Calculated properties

RPBE gives a lone Mg ad-atom on Ni(111) a distance to the closest Ni atom at the energetically most favorable site of 2.54 Å, an adatom z coordinate at its ground-state site, with the clean surface's topmost atom at z = 0 of 2.06 Å, a QTAIM (Bader) charge at the minimum-energy site of 1.10 e, a magnitude of the Hirshfeld atomic spin population N↑ − N↓ of the adatom at the minimum-energy site of 0.03 μ_B and a hcp−fcc hollow-site energy difference of -0.011 eV.